1. Co (cobalt) in P63/mmc, unsupported (0001) film with a thickness of 2.38 nm, made, 12 atomic layers: RPBE on rescaled PBEsol geometries density of states at the Fermi level 0.917 states/(eV atom)
2. non-crystalline In-Ga oxide of metal composition In:Ga = 1:2, O atom (of a hydroxyl; neighbours In at 2.13 Å (which has 6 O), In at 2.19 Å (5 O), In at 2.30 Å (6 O); H at 1.000 Å; 1.0 Å from the defect) at interstitial H (charge +1; as a hydroxyl; nearest metals Ga at 2.5 Å, In at 2.6 Å, In at 2.6 Å, In at 2.9 Å and In at 2.9 Å), 1 eV broadening, energy scale calibrated to ZnO's measured peak: r2SCAN with half a core hole (remark: such values missed their lab check; a learned potential made the glass; includes a lasting rearrangement of the glass) onset of the O K-edge absorption (where the cross-section reaches 0.25 Mb) 533.08 eV, centroid of the O K-edge absorption (over 528 to 548 eV) 540.32 eV, peak energy of the O K-edge absorption (1st of 3 peaks) 535.0 eV, peak energy of the O K-edge absorption (2nd of 3 peaks) 540.2 eV, peak energy of the O K-edge absorption (3rd of 3 peaks) 541.5 eV
3. pristine AlN(11-20), neutral Sn atom on Al's site, 1.07 nm² cell: r2SCAN+rVV10 (remark: its k-points omit Γ, so the gap may be too wide; the reference has a trapped carrier, so it depends on that one's depth) highest occupied level of the slab (with Sn in the third atomic layer, relative to vacuum) -3.43 eV, lowest unoccupied level of the slab (with Sn in the third atomic layer, relative to vacuum) -2.55 eV, highest occupied level of the slab (with Sn in the fourth atomic layer, relative to vacuum) -3.26 eV, lowest unoccupied level of the slab (with Sn in the fourth atomic layer, relative to vacuum) -2.62 eV
4. the reaction ScBr3* → ScBr2* + Br* on Al/Sc-terminated Al3Sc(111) precovered with 10.3 Sc per nm², 1.16 nm² cell: harmonic transition-state theory on rev-vdW-DF2 (remark: this method missed its lab check on clean surfaces' barriers; an adsorbed state may be short-lived; it may split as it lands; may be too fast, as any rise to the separated fragments isn't counted) log10 of the forward rate constant in s⁻¹ (200 °C) 9.5, log10 of the forward rate constant in s⁻¹ (300 °C) 10.0, log10 of the forward rate constant in s⁻¹ (400 °C) 10.4
5. non-crystalline In-Ga oxide of metal composition In:Ga = 2:1, Ga atom (neighbours O at 1.82, 1.84 and 1.90 Å; H at 1.57 Å; nearest metal In at 3.04 Å; 1.57 Å from the defect) at an O vacancy holding one H (charge +1; as H on metal; the missing O was bonded to 2 In and 2 Ga; nearest metals In at 1.9 Å, Ga at 2.0 Å, In at 2.1 Å, Ga at 2.9 Å and Ga at 3.6 Å): r2SCAN (remark: such values missed their lab check; a learned potential made the glass; includes a lasting rearrangement of the glass) quadrupole coupling C_Q of ⁷¹Ga 18.8 MHz, field-gradient asymmetry η 0.29
6. amorphous ZrF4, reaction ZrH2* + F* + SiH4(g) → ZrH3* + SiH3F(g) at a top Zr atom (originally bonded to 6 F), 1.39 nm² cell: ωB97M-V//r2SCAN+rVV10 (remark: not checked against measurements; one site of one small amorphous model) reaction energy of the ligand's uptake 0.78 eV
7. isolated W adatom on Cu(100) with 25% Ni in the top layer: RPBE (remark: not checked against measurements; functionals disagree on its spin; the added element's arrangement is assumed) hopping diffusion barrier in the easiest direction 1.250 eV
8. monoclinic hafnia, interstitial H next to a vacant O site (H(i)–Va(O)), on the O site with 4 Hf neighbours at a mean 2.20 Å, net spin 1 μB at charge 0 and 0 μB at charge -1, in a metastable form at charge 0: HSE06 (remark: one charge is never the lowest (negative U); one vibration describes it poorly; such barriers missed their lab check, and real ones can be far lower) classical capture barrier from the configuration-coordinate curves (electron capture at charge 0) 0.05 eV, Marcus capture barrier (electron capture at charge 0) 0.04 eV
9. amorphous SiC:H dielectric whose H atomic fraction is 42% (represented by Si40C44H60), reaction Si-C + HCl → Si-Cl + H-C of one molecule with one Si-C bond, at the bond with the lowest transition state found: PBE0-D3(BJ) on r2SCAN+rVV10 geometries (remark: barely checked against measurements; the glass is a bond-switching model; probably about 0.2 eV too low, to judge by coupled cluster on molecules; the molecule may have easier ways to react) activation barrier (from the molecule's lowest state beside the bond) 0.71 eV
10. Al (aluminum) in Fm-3m, platinum atoms randomly occupying aluminum lattice sites, 2.9 per 100 lattice sites: r2SCAN on PBEsol geometries rough share of the projected density of states at the Fermi level (on Al) 88 %, rough share of the projected density of states at the Fermi level (on Pt) 12 %
11. α-cristobalite SiO2(101) surface with 4.9 single silanol groups/nm², reaction O-WF3(OH)2* + H2O → O-WF2(OH)3* + HF (co-reactant's ligand exchange; following O-H* + WF6 → O-WF5* + HF and then O-WF5* + H2O → O-WF4(OH)* + HF and then O-WF4(OH)* + H2O → O-WF3(OH)2* + HF; the grafted W is bonded to one O of the surface), 1.63 nm² cell: r2SCAN+rVV10 (remark: not checked against measurements) adsorption energy before reaction (negative if bound) -0.84 eV, reaction energy (from the separated reactants to the separated products) 0.39 eV, reaction energy (from the separated reactants to the separated products, at the best site found) 0.31 eV, reaction energy (from the separated reactants to the adsorbed products, before desorption) -0.22 eV, desorption energy of the gaseous product 0.61 eV
12. bulk ScF3 in Pm-3m, etch reaction ScF3(s) + 2 CH3CN(g) → ScF3(CH3CN)2(g): HSE06-D3(BJ)//r2SCAN+rVV10 (remark: only r2SCAN+rVV10 has a lab check's verdict) overall reaction energy per atom removed 1.81 eV
13. TaAl3 in I4/mmm, D022 structure, under a constant hydrostatic tension of 2 GPa, in tension along [001], other stresses relaxed, stress and strain counted from the hydrostatic state: r2SCAN (remark: past the first instability in r2SCAN) shortest Ta-Al distance (among the unstrained crystal's neighbours, at the highest stress) 2.68 Å, longest Ta-Al distance (among the unstrained crystal's neighbours, at the highest stress) 3.27 Å, shortest Al-Al distance (among the unstrained crystal's neighbours, at the highest stress) 2.68 Å, longest Al-Al distance (among the unstrained crystal's neighbours, at the highest stress) 3.27 Å
14. reaction Zr(MeCp)2* → Zr(MeCp)* + (MeCp)* on Si-terminated ZrSi2(021) (axes c < a < b): RPBE//rev-vdW-DF2 (remark: this method puts whole depositions too far uphill) reaction energy (each species adsorbed separately) -0.30 eV
15. amorphous InGaZnO_x (In/Ga/Zn molar ratio 10/1/1), O atom (bonded to 3 In and 1 Zn; 3.02 Å from the defect) at an O vacancy with one H 3.3 Å away (charge -1; as H on metal; the missing O was bonded to 2 Ga and 1 Zn; the metals nearest to the vacant site are Ga at 1.6 Å, In at 2.0 Å, Ga at 2.2 Å, Zn at 3.3 Å and In at 3.7 Å): r2SCAN (remark: such values missed their lab check; a learned potential made the glass; it may ionize in a larger cell; metals trap two of the electrons, and in HSE06 such forms are almost never as stable as charge +1; includes a lasting rearrangement of the glass) quadrupole coupling C_Q of ¹⁷O -1.57 MHz, field-gradient asymmetry η 0.16
16. Rh(211) surface step CH3OH(a) → CH3O(a) + H(a) (1.7 MeCp/nm² preadsorbed), 1.78 nm² cell: harmonic transition-state theory on optB88-vdW//rev-vdW-DF2 (remark: the same calculation in rev-vdW-DF2 missed its lab check on clean surfaces' barriers; the layer has a lower arrangement that the search missed) log10 of the forward rate constant in s⁻¹ (200 °C) 8.0, log10 of the forward rate constant in s⁻¹ (300 °C) 8.9, log10 of the forward rate constant in s⁻¹ (400 °C) 9.5, log10 of the backward rate constant in s⁻¹ (300 °C, per site at unit coverages) 4.1
17. reaction Ni(CH2CHCH2)Cp(g) + 16 N2O(g) → Ni(s) + 8 CO2(g) + 5 H2(g) + 16 N2(g): ωB97M-V with measured sublimation enthalpies (remark: this method missed its lab check) reaction enthalpy at 298 K -49.71 eV
18. monoclinic zirconium dioxide in P21/c, Sc substitutional on Zr next to a Nb substitutional on Zr (ScZr–NbZr), charge +1, spin 1/2, about C1 symmetry, nucleus: Zr with 7 O at 2.04 to 2.27 Å, 2.18 Å from the atom with the most spin: r2SCAN on HSE06 geometries (remark: a lower, rearranged state exists; the isotropic part lacks core polarization; in a test radical the isotropic part was over 25% off the all-electron value) axial ⁹¹Zr hyperfine coupling b (A∥ = a + 2b) 0.37 MHz
19. cubic yttria in Ia-3, Cu substitutional on Y (CuY), charge +2, spin 1, on the Y site with 6 O at a mean 2.28 Å, about C1 symmetry: HSE06 (remark: a lower, rearranged state exists) net spin on all the Cu atoms 0.00 electrons, net spin on all the O atoms 2.04 electrons, net spin on all the Y atoms -0.04 electrons
20. Ta in Im-3m, Co on Ta's site next to a vacancy of Ta, in the lowest form on its migration path: PBEsol local moment on the solute 0.0 μB, change in the total moment from the defect 0.0 μB
21. an extra Ir atom in amorphous SiO2 of ordinary density, built by bond switching, Fermi level at mid-gap: r2SCAN+rVV10 on r2SCAN geometries (remark: not checked against measurements; the glass is a bond-switching model) most stable charge state 0.00 e
22. Br-covered Si(100)-p(2×1) with all dimers doubly occupied (one Br per dimer Si), Al atom (in CH3AlCl; bonded to C and Cl, and to Br of the surface) of reacted AlMe2Cl (split into CH3AlBrCl (with Br from the slab, with no bond to the surface) and CH3 (on Si)), coverage 0.85 per nm²: PBEsol ΔSCF on r2SCAN+rVV10 geometries (remark: not checked against measurements; other products may be lower) core-level Al 2p3/2 binding-energy shift (relative to Al bonded to 2 C and Cl in gaseous AlMe2Cl) -1.02 eV
23. cluster of 2 Zn atoms on adsorbate-free tetragonal W2N(001) isostructural with β-Mo2N, unreacted with the surface: r2SCAN+rVV10 (remark: this method missed its lab check; the program warned about an electronic state; the slab's magnetism may be an artefact; the surface is metastable, as it has a lower form) energy of the heaped or upright form less the flat-lying form 1.13 eV
24. wurtzite zinc(II) oxide, Na substitutional on Zn next to a Li substitutional on Zn (NaZn–LiZn), in its lowest form at each charge: HSE06 (remark: not checked against measurements) lowest principal value of the elastic dipole (positive if it expands the crystal) (charge -1, Fermi level at the valence band top) 2.2 eV, middle principal value of the elastic dipole (positive if it expands the crystal) (charge -1, Fermi level at the valence band top) 3.4 eV, highest principal value of the elastic dipole (positive if it expands the crystal) (charge -1, Fermi level at the valence band top) 3.8 eV